Calculated properties

## monoclinic Y3ScAl2In2N8 [P2/m, No. 10]
PBEsol results
bulk modulus K: 189 GPa

## orthorhombic CoCuInBi [Pmn21, No. 31]
r2SCAN results
bulk modulus K: 100 GPa

## trigonal CaPb2Te3 [P-3m1, No. 164]
PET-MAD-S 1.6 (machine-learned potential) results
bulk modulus K: 40 GPa

## tetragonal AgAlO2 [I-42d, No. 122]
MACE-MPA-0 (machine-learned potential) results
bulk modulus K: 98 GPa

## NbPtGe [P21/m]
PBEsol results
bulk modulus K: 214 GPa

## TaNbPt2Si2 [Pmn21]
PET-OMat-S (machine-learned potential) results
bulk modulus K: 216 GPa

## tetragonal IrPt4Ni5 [P4/mmm, No. 123]
PET-OMat-S (machine-learned potential) results
bulk modulus K: 221 GPa

## tetragonal HfTaC2 [P4/nmm, No. 129]
PBEsol results
bulk modulus K: 295 GPa

## tetragonal RhCo8 [I4/mmm, No. 139]
PBEsol results
bulk modulus K: 239 GPa

## monoclinic Ba2AgIn2 [C2/m, No. 12]
PBEsol results
bulk modulus K: 33 GPa

## Rh4Pt5 [I4/mmm]
PET-MAD-S 1.6 (machine-learned potential) results
bulk modulus K: 235 GPa

## PdAu3In3Sn3 [P3m1]
PET-OMat-S (machine-learned potential) results
bulk modulus K: 64 GPa

## trigonal InGeGaTe3 [P3m1, No. 156]
PBEsol results
bulk modulus K: 50 GPa

## triclinic YSeS [P1, No. 1]
SevenNet-0+D3(BJ) (machine-learned potential) results
bulk modulus K: 63 GPa

## monoclinic Mg4TeSeCl4 [C2/m, No. 12]
MACE-MPA-0+D3(BJ) (machine-learned potential) results
bulk modulus K: 24 GPa

## orthorhombic black P
LDA results
bulk modulus K: 39 GPa
experiment: bulk modulus = 30.4 GPa (black, 298 K, isothermal)